Relaxed structures from a DFT study of TaCl5 adsorbed on amorphous HfO2 with 6.7 F per nm²

They can include metastable forms and reference structures, such as a clean host or a free molecule. Learned potentials proposed many of the starting structures, and made any amorphous part.

A slab (Cl5F8H6Hf28O55Ta), relaxed in r2SCAN+rVV10 with the first 49 atoms held:
103
Lattice="11.0452 0 0 -0.3012 10.8186 0 0 0 34" pbc="T T F"
H 3.936 6.808 5
O 4.146 7.473 5.655
H 0.503 1.544 6.021
H 2.618 3.776 6.006
O 1.034 0.885 6.479
O 1.971 3.436 6.627
H 6.892 8.544 6.691
O 1.544 9.102 6.869
O 9.528 8.735 7.066
Hf 3.057 7.979 7.209
H 4.377 10.627 7.22
O 2.018 6.307 7.3
O 4.565 9.685 7.311
O 6.901 8.257 7.61
Hf -0.088 9.996 7.559
O 10.165 4.413 7.75
Hf 2.333 1.742 7.914
O 4.261 1.958 7.916
Hf 1.026 4.792 7.981
H 6.879 6.044 7.958
O 9.872 0.572 8.287
O 6.962 5.309 8.578
O 7.571 2.533 8.751
Hf 8.725 8.243 8.782
O 1.72 0.124 8.932
Hf 5.617 9.168 9.042
O 1.548 3.061 9.13
Hf 8.717 4.309 9.109
O 3.958 7.954 9.117
Hf 5.618 2.347 9.356
O 9.403 6.454 9.389
O 10.53 9.066 9.431
O 5.564 0.263 9.567
Hf 8.797 1.012 9.78
O 7.66 9.826 9.836
O 0.983 5.385 9.872
O 5.046 4.194 9.951
O 6.887 7.56 9.973
O 9.74 2.813 10.215
Hf 6.206 5.764 10.69
O 1.466 8.172 10.661
Hf 0.733 10.249 10.7
Hf -0.152 6.857 10.828
Hf 0.517 3.438 10.92
O 7.726 4.499 10.956
O 4.279 2.079 11.061
O 6.846 1.814 11.203
Hf 3.387 7.977 11.179
O 5.192 9.052 11.168
O 9.969 0.185 11.251
O 0.993 1.506 11.351
O 4.187 6.147 11.364
O 10.289 5.047 11.609
O 2.787 10.197 11.577
Hf 5.146 0.307 11.66
Hf 7.391 8.712 11.74
Hf 4.016 3.966 11.794
O 9.416 8.126 11.793
O 2.031 4.132 12.181
O 6.879 6.832 12.379
O 6.694 10.451 12.546
Hf 7.366 3.171 12.617
O 5.761 4.367 12.653
O 0.431 9.906 12.723
O 0.393 6.866 12.93
Hf 10.755 1.074 12.983
O -0.056 3.154 13.245
O 2.959 8.106 13.232
O 8.798 1.769 13.28
O 3.761 2.787 13.525
O 4.419 0.17 13.568
Hf 10.279 5.133 13.593
Hf 10.137 8.605 13.746
O 8.288 4.731 13.765
Hf 2.221 10.126 13.765
O 7.914 8.661 13.882
O 1.536 1.209 14.028
Hf 1.893 3.347 14.123
Hf 7.872 0.227 14.2
O 6.428 1.804 14.15
Hf 7.501 6.613 14.243
O 9.562 10.517 14.32
O 3.269 5.229 14.385
Hf 1.887 6.876 14.404
O 9.491 6.818 14.618
F 5.451 7.125 14.63
O 0.817 5.043 14.847
Hf 4.557 1.681 14.933
O 0.942 8.633 14.867
F 3.294 0.051 15.644
F 5.229 3.686 15.598
Hf 4.619 5.592 15.76
F 2.849 2.73 15.874
F 6.772 5.732 15.98
F 3.174 7.15 16.039
Cl 6.059 9.809 16.011
Cl 8.341 1.449 16.638
F 5.354 1.5 16.966
F 4.235 5.337 17.601
Ta 6.632 0.421 18.053
Cl 7.872 9.795 18.893
Cl 4.54 10.164 18.936
Cl 6.83 2.093 19.554

A slab (Cl5F8H6Hf28O55Ta), relaxed in r2SCAN+rVV10 with the first 49 atoms held:
103
Lattice="11.0452 0 0 -0.3012 10.8186 0 0 0 34" pbc="T T F"
H 3.936 6.808 5
O 4.146 7.473 5.655
H 0.503 1.544 6.021
H 2.618 3.776 6.006
O 1.034 0.885 6.479
O 1.971 3.436 6.627
H 6.892 8.544 6.691
O 1.544 9.102 6.869
O 9.528 8.735 7.066
Hf 3.057 7.979 7.209
H 4.377 10.627 7.22
O 2.018 6.307 7.3
O 4.565 9.685 7.311
O 6.901 8.257 7.61
Hf -0.088 9.996 7.559
O 10.165 4.413 7.75
Hf 2.333 1.742 7.914
O 4.261 1.958 7.916
Hf 1.026 4.792 7.981
H 6.879 6.044 7.958
O 9.872 0.572 8.287
O 6.962 5.309 8.578
O 7.571 2.533 8.751
Hf 8.725 8.243 8.782
O 1.72 0.124 8.932
Hf 5.617 9.168 9.042
O 1.548 3.061 9.13
Hf 8.717 4.309 9.109
O 3.958 7.954 9.117
Hf 5.618 2.347 9.356
O 9.403 6.454 9.389
O 10.53 9.066 9.431
O 5.564 0.263 9.567
Hf 8.797 1.012 9.78
O 7.66 9.826 9.836
O 0.983 5.385 9.872
O 5.046 4.194 9.951
O 6.887 7.56 9.973
O 9.74 2.813 10.215
Hf 6.206 5.764 10.69
O 1.466 8.172 10.661
Hf 0.733 10.249 10.7
Hf -0.152 6.857 10.828
Hf 0.517 3.438 10.92
O 7.726 4.499 10.956
O 4.279 2.079 11.061
O 6.846 1.814 11.203
Hf 3.387 7.977 11.179
O 5.192 9.052 11.168
O 9.961 0.178 11.209
O 0.964 1.486 11.358
O 4.195 6.138 11.363
O 10.278 5.053 11.603
O 2.773 10.174 11.579
Hf 5.218 0.315 11.695
Hf 7.444 8.762 11.675
Hf 4.043 3.946 11.843
O 9.384 8.142 11.876
O 2.051 4.122 12.177
O 6.902 6.946 12.419
Hf 7.376 3.137 12.607
O 6.739 10.369 12.645
O 5.811 4.468 12.682
O 0.42 9.859 12.731
Hf 10.672 1.006 12.967
O 0.397 6.844 12.965
O -0.081 3.127 13.174
O 2.998 8.031 13.211
O 8.774 1.789 13.379
O 3.738 2.716 13.522
O 4.42 0.094 13.553
Hf 10.231 5.125 13.582
Hf 2.234 10.062 13.726
O 6.3 1.921 13.889
O 8.286 4.552 13.881
Hf 10.277 8.56 13.912
O 1.452 1.136 14.024
O 9.252 10.27 13.965
Hf 1.845 3.257 14.101
Hf 7.26 6.276 14.228
Hf 7.679 0.403 14.395
Hf 1.971 6.762 14.374
O 9.204 6.842 14.354
O 3.187 5.009 14.503
F 5.194 6.596 14.483
O 0.747 5.003 14.819
O 1.088 8.564 14.847
Hf 4.516 1.564 14.96
Cl 6.91 8.675 15.182
F 2.957 10.795 15.617
F 6.064 0.496 15.858
F 2.795 2.582 15.858
F 5.17 3.387 15.877
Hf 4.484 5.311 15.949
F 6.582 5.511 16.076
F 3.152 6.981 16.081
O 8.715 0.719 16.206
Cl 9.849 8.801 16.673
Cl 0.767 0.639 17.495
Ta 9.572 0.186 17.67
F 3.957 5.103 17.753
Cl 9.224 2.076 18.935
Cl 7.98 9.745 19.088
